compound  system  functional  remark  result
NH2-terminated α-cristobalite SiO2(101) (4.9 groups per nm²)  reaction N-H* + InMe3 → N-InMe2* + CH4 (first ligand exchange), 1.63 nm² cell  RPBE//r²SCAN+rVV10  not checked against measurements; the surface is metastable, as it has a lower form  reactant E_ad (negative for exothermic adsorption) -0.21 eV; E(separated products) − E(separated reactants) -0.39 eV; energy of reaction ΔE_r at the most favourable site studied (reactants and products both separated) -0.64 eV; pre-desorption reaction energy E_rxn (vs. separated reactants) -0.26 eV; energy of desorption of the volatile reaction product -0.13 eV
Si(111) capped by a monolayer of H, one on each topmost Si  etch step (*Si)SiH2Cl + HF(g) → *SiH + SiH2ClF(g) (HF breaking the last Si-Si back bond), 1.15 nm² cell  ωB97M-V//r²SCAN+rVV10 with a CCSD(T) cluster correction  not checked against measurements  binding energy of the reactant on the surface before reaction (negative if bound) -0.21 eV; E_rxn, isolated reactants to isolated products -1.06 eV; energy of the adsorbed product state with respect to the separated reactants -1.27 eV; energy to desorb the gaseous product 0.21 eV